1. the intermediate in the aqueous cleavage of the Hf-N bond of Hf(NH2)3-NHHf(NH2)3 (a cluster model of a nitrogen-rich nitride of Hf) by HF with H3O⁺, 3 further explicit waters, etchant at 1 mol/L, its parts already together, a path on which the metal first binds the new group; at this point: with the bond whole and a new group other than water on the metal: B3LYP-D4/C-PCM hafnium–nitrogen separation along the bond to the leaving group 2.282 Å